Computed values

## MoCa6O8 in Fm-3m, no. 225, (001)-oriented surface
r2SCAN+U results
energy change upon NH3 adsorption on a metal or metalloid ion: -0.70 eV

## murdochite-type MnNi6O8 in Fm-3m, no. 225, (100)-oriented surface, on: cation, u: Mn 4
r2SCAN+U with 4 eV on Mn results
energy change upon NH3 adsorption on a metal or metalloid ion: -0.96 eV

## Al3CoO6 in R3, no. 146, (01-12)-oriented surface
r2SCAN+U results
energy change upon NH3 adsorption on a metal or metalloid ion: -1.56 eV

## SrBa5O6 in C2/m, no. 12, (131)-oriented surface
r2SCAN results
remark: with the NH3 split
energy change upon NH3 adsorption on a metal or metalloid ion: -0.68 eV

## MoNiSr2O6 in I4/m, no. 87, (100)-oriented surface, on: cation
r2SCAN results
remark: with the NH3 split
energy change upon NH3 adsorption on a metal or metalloid ion: -1.23 eV

## VCa5O6 in C2/m, no. 12, (131)-oriented surface
r2SCAN+U results
energy change upon NH3 adsorption on a metal or metalloid ion: -0.68 eV

## trirutile VTa2O6, (110)-oriented surface
r2SCAN+U results
energy change upon NH3 adsorption on a metal or metalloid ion: -1.32 eV

## K2PbO3 in P63/mcm, (11-20) surface
r2SCAN results
remark: with the NH3 split
energy change upon NH3 adsorption on a metal or metalloid ion: -1.13 eV

## VAlO3 in R-3, no. 148, (100)-oriented surface
r2SCAN+U results
energy change upon NH3 adsorption on a metal or metalloid ion: -1.35 eV

## Sn2Ti3O10 in P-421m, no. 113, (110)-oriented surface, on: cation
r2SCAN results
energy change upon NH3 adsorption on a metal or metalloid ion: -1.89 eV

## MoTaCa2O6 in P21/c, no. 14, (001)-oriented surface, on: cation
r2SCAN+U results
energy change upon NH3 adsorption on a metal or metalloid ion: -1.37 eV

## V4Ti2O9 in P-3c1, no. 165, (0001)-oriented surface
r2SCAN+U results
energy change upon NH3 adsorption on a metal or metalloid ion: -0.98 eV

## V5Sr3O12 in Ia-3d, no. 230, (110)-oriented surface
r2SCAN+U results
remark: with the NH3 split
energy change upon NH3 adsorption on a metal or metalloid ion: -1.59 eV

## Y2VO5 in C2/c, (110) surface
r2SCAN+U results
energy change upon NH3 adsorption on a metal or metalloid ion: -1.17 eV

## Fe2Ge3O8 in P43212, no. 96, (100)-oriented surface, on: cation
r2SCAN+U results
energy change upon NH3 adsorption on a metal or metalloid ion: -1.40 eV

## Ti2FeO5 in C2/c, no. 15, (10-1)-oriented surface, on: cation
r2SCAN+U results
remark: with the NH3 split
energy change upon NH3 adsorption on a metal or metalloid ion: -1.73 eV